compound & case & method & remark & Arrhenius activation energy at 250 °C, relative to the adsorbed state [eV] & log10 of the forward rate constant from the adsorbed state (s⁻¹) at 250 °C & log10(k_rev/s⁻¹) at 250 °C & log10 of the reactive sticking probability at 250 °C \\
\hline
amorphous MoO3 slab with a surface OH density of 4.1 per nm², modeling the native oxide on molybdenum & reaction C4H9S* + H2 → BuSH + H* at a full inhibitor layer of butanethiol (bound by BuSH + OH* → C4H9S* + H2O; 4.1 per nm²), 10 Pa gas pressure, 1.46 nm² cell & transition-state theory on optB88-vdW//r²SCAN+rVV10 & r2SCAN+rVV10 missed its lab check on layers' densities and losses; a lower path may exist; one patch of a glass that a learned potential made & 1.40 & -3.1 & 10.7 & -15.7 \\